Simulation summary

Crystal & Symmetry & Case & Theory & Remark & Result \\
\hline
Th$_{2}$N$_{2}$Se & P$\bar{3}$m1 & uniaxial [1$\bar{1}$00] strain of +2%, laterally clamped & DFT-PBEsol & - & strain-induced change in total energy 5.014 meV/atom; longitudinal stress in uniaxial tension (+) or compression (−) 4.095 GPa \\
AgNCO & Cmcm & (010) in-plane biaxial strain of +1.6% & rVV10 & - & strain-induced change in total energy 0.708 meV/atom; average in-plane normal stress (+ tensile, − compressive) 0.449 GPa \\
Mg2CdO3 & P-3m1 & +1.6% biaxial strain in the (10-10) plane & DFT (r2SCAN) & - & strain-induced change in total energy 5.123 meV/atom; average in-plane normal stress (+ tensile, − compressive) 5.009 GPa \\
AlBN$_{2}$ & P3m1 & +4.5% shear, axes [11$\bar{2}$0] and [1$\bar{1}$00] & DFT (r2SCAN) & - & strain-induced change in total energy 6.723 meV/atom; tangential stress 5.550 GPa \\
GaAl$_{6}$P$_{4}$As$_{3}$ & R3m & ε$_{biax}$ = +2% in the (11$\bar{2}$0) plane, all other strains zero & DFT-PBEsol & - & strain-induced change in total energy 9.916 meV/atom; average in-plane normal stress (+ tensile, − compressive) 3.563 GPa \\
PtS & P42/m & -4.5% uniaxial strain along [110] & GFN1-xTB (tight binding) & - & strain-induced change in total energy 6.100 meV/atom; longitudinal stress in uniaxial tension (+) or compression (−) -2.416 GPa \\
Mg$_{2}$Zn$_{3}$S$_{5}$ & R3m & +3.38% shear, axes [1$\bar{1}$00] and [11$\bar{2}$0] & PBEsol+D3 & - & strain-induced change in total energy 1.873 meV/atom; tangential stress 0.856 GPa \\
MgZn3S4 & P-43m & -4.5% biaxial strain in the (001) plane & DFT-PBEsol & - & strain-induced change in total energy 23.28 meV/atom; average in-plane normal stress (+ tensile, − compressive) -4.110 GPa \\
SiO$_{2}$ & I$\bar{4}$2d & +2% [110] uniaxial strain & r²SCAN+D3(BJ) & - & strain-induced change in total energy 0.912 meV/atom; longitudinal stress in uniaxial tension (+) or compression (−) 1.009 GPa \\
AlB$_{3}$N$_{4}$ & P$\bar{4}$3m & uniaxial [110] strain of -1.5%, laterally clamped & GFN1-xTB (tight binding) & - & strain-induced change in total energy 2.842 meV/atom; longitudinal stress in uniaxial tension (+) or compression (−) -8.533 GPa \\
ZrO2 & P42/nmc & -2% uniaxial strain along [001] & rigid-ion Morse (force field) & doubtful & strain-induced change in total energy 9.015 meV/atom; longitudinal stress in uniaxial tension (+) or compression (−) -13.23 GPa \\
AlGa$_{2}$NAs$_{2}$ & Imm2 & +2.25% [100] uniaxial strain & SevenNet-l3i5 (machine-learned potential) & - & strain-induced change in total energy 2.171 meV/atom; longitudinal stress in uniaxial tension (+) or compression (−) 1.671 GPa \\
Ti$_{4}$Pt$_{4}$In$_{2}$BiSb & I$\bar{4}$ & +1.5% [110] uniaxial strain & DFT-PBEsol & - & strain-induced change in total energy 2.022 meV/atom; longitudinal stress in uniaxial tension (+) or compression (−) 2.204 GPa \\
Na$_{2}$SnTeO$_{6}$ & R3 & -1% [0001] uniaxial strain & DFT (r2SCAN) & - & strain-induced change in total energy 0.352 meV/atom; longitudinal stress in uniaxial tension (+) or compression (−) -0.880 GPa \\
AlSiP & P3m1 & (0001) in-plane biaxial strain of -1.5% & rSCAN & - & strain-induced change in total energy 6.284 meV/atom; average in-plane normal stress (+ tensile, − compressive) -3.294 GPa \\
ScIn$_{3}$GaN$_{5}$ & R3m & (0001) in-plane biaxial strain of -2.25% & DFT-PBEsol & - & strain-induced change in total energy 13.33 meV/atom; average in-plane normal stress (+ tensile, − compressive) -6.768 GPa \\
β-Si$_{3}$N$_{4}$ & P6$_{3}$/m & +3.38% shear, axes [0001] and [11$\bar{2}$0] & PET-OMAD-S (machine-learned potential) & - & strain-induced change in total energy 3.335 meV/atom; tangential stress 3.009 GPa \\
half-Heusler TiPtGe & - & (110) in-plane biaxial strain of +1.5% & SCAN+rVV10 & - & strain-induced change in total energy 7.235 meV/atom; average in-plane normal stress (+ tensile, − compressive) 4.547 GPa \\
GeSi$_{7}$ & P$\bar{4}$m2 & -3% [001] uniaxial strain & Tersoff (force field) & - & strain-induced change in total energy 5.329 meV/atom; longitudinal stress in uniaxial tension (+) or compression (−) -2.735 GPa \\
WN$_{2}$ & P$\bar{6}$m2 & (10$\bar{1}$0) in-plane biaxial strain of +1.2% & r²SCAN+SOC & - & strain-induced change in total energy 8.030 meV/atom; average in-plane normal stress (+ tensile, − compressive) 10.68 GPa \\
GdGa$_{3}$O$_{6}$ & R3 & uniaxial [0001] strain of +2.4%, laterally clamped & PET-OMat-S (machine-learned potential) & - & strain-induced change in total energy 4.040 meV/atom; longitudinal stress in uniaxial tension (+) or compression (−) 4.660 GPa \\
monoclinic Hg2 S1 Se4 Te1 Zn4 & C2 & [100], [010] shear strain component = +2.4% & DFT-PBEsol & - & strain-induced change in total energy 1.393 meV/atom; tangential stress 0.753 GPa \\
AsTe$_{2}$ & C2/m & +1.5% shear, axes [001] and [010] & DFT (r2SCAN) & - & strain-induced change in total energy 0.267 meV/atom; tangential stress 0.170 GPa \\
Nowotny–Juza LiZnN & - & +1% [111] uniaxial strain & SCAN & - & strain-induced change in total energy 0.528 meV/atom; longitudinal stress in uniaxial tension (+) or compression (−) 1.894 GPa \\
CsCdTlCl$_{6}$ & P312 & (0001) in-plane biaxial strain of -0.75% & r²SCAN+rVV10 & - & strain-induced change in total energy 0.343 meV/atom; average in-plane normal stress (+ tensile, − compressive) -0.209 GPa \\
Li$_{2}$CdSiSe$_{4}$ & I$\bar{4}$ & -1.6% [100] uniaxial strain & DFT-PBEsol & - & strain-induced change in total energy 0.508 meV/atom; longitudinal stress in uniaxial tension (+) or compression (−) -0.420 GPa \\
Ag$_{2}$Zn & I4/mmm & (100) in-plane biaxial strain of -1.2% & optB88-vdW & doubtful & strain-induced change in total energy 1.280 meV/atom \\
cubic HgTe & F$\bar{4}$3m & -1.5% [110] uniaxial strain & DFT (r2SCAN) & - & strain-induced change in total energy 0.865 meV/atom; longitudinal stress in uniaxial tension (+) or compression (−) -0.549 GPa \\
trigonal BaSi$_{2}$ & - & uniaxial [0001] strain of +2.4%, laterally clamped & WC & doubtful & strain-induced change in total energy 2.963 meV/atom \\
TiNbMoCu & F-43m & +1% biaxial strain in the (001) plane & PET-MAD-S 1.6 (machine-learned potential) & - & strain-induced change in total energy 1.599 meV/atom; average in-plane normal stress (+ tensile, − compressive) 1.612 GPa \\
InVO$_{4}$-III & - & +2.25% shear, axes [010] and [001] & DFT-PBEsol & - & strain-induced change in total energy 0.952 meV/atom; tangential stress 1.000 GPa \\
zinc-blende SiGe & - & +1% [110] uniaxial strain & rSCAN & - & strain-induced change in total energy 1.042 meV/atom; longitudinal stress in uniaxial tension (+) or compression (−) 1.553 GPa \\